DFT results

r2SCAN+rVV10 on rescaled rev-vdW-DF2 geometries predicts that O in place of one Ir atom 3.8 Å below the Ir(100) surface (O relaxes off the site) (remark: the same calculation in rev-vdW-DF2 missed its lab check on pure metals; the real surface reconstructs, unlike this one) has an energy to replace one iridium atom with oxygen, using gaseous H2O minus H2 as the source and solid iridium as the sink of 4.41 eV.